We ran TASK on interstitial hydrogen near the Si(001)/SiO2 interface (model 2) (depth 1.1 Å in Si (interface 1), bonded to 2 Si in charge state +1 and to 1 Si in charge state -1) (remark: one site in one model; shallow levels aren't counted; includes a wider rearrangement of the stack; its depth differs with its charge) and found that its stable charge state at the Si VBM is 1 e and its q at EF = E_CBM of Si is -1 e.
When interstitial C near the Si(001)/Si4O5N2 interface (0.7 Å into the Si from interface 2, bonded to 1 H + 3 Si at charge +2, bonded to 3 Si at charge -2) is calculated with r2SCAN (remark: one site in one model; shallow levels aren't counted; the defect moves or rebonds away from this site), the stable charge state at the Si VBM is 1 e and the q at EF = E_CBM of Si is 0.00 e.